SiH3(NiPr2) adsorbed on α-cristobalite SiO2(101) with 4.9 F per nm² (molecular adsorption, coverage 0.61 nm⁻²) was studied in ωB97M-V//r²SCAN+rVV10 (remark: not checked against measurements), where its adsorption energy (negative if bound) equals -0.51 eV.

Ru(CH2CHCHCH2)(PhEt) adsorbed on Ru(10-15) precovered with 11.8 H per nm² (1.69 nm² cell, PhEt: ethylbenzene) was studied in r²SCAN+rVV10//rev-vdW-DF2 (remark: the same calculation in rev-vdW-DF2 missed its lab check on clean surfaces; an adsorbate's ring lies on the surface, and has nearly left its metal), where its adsorption energy (negative if bound) equals -3.52 eV and its change in adsorption energy from the clean surface (positive if weaker) equals 1.55 eV.

Within RPBE-D3//r²SCAN+rVV10, acetylacetone (enol) adsorbed on bare 4H-SiC(11-20) (coverage 0.93 per nm², intact) (remark: the same calculation in r2SCAN+rVV10 missed its lab check; at best metastable, as a reacted form is lower in r2SCAN+rVV10) is found to have an adsorption energy (negative if bound) of -3.14 eV.

Within RPBE//rev-vdW-DF2, the SiBr3N(CH3)2–TiSi2(131) adsorption system (Strukturbericht C54 substrate, Si/Ti termination, Miller indices in the a < b < c setting) (remark: the same calculation in rev-vdW-DF2 missed its lab check; some starts fell apart, so it may be short-lived) is found to have an adsorption energy (negative if bound) of -0.04 eV and a formation energy (against CH4(g), NH3(g), SiH4(g), HBr(g) and H2(g)) of -0.11 eV.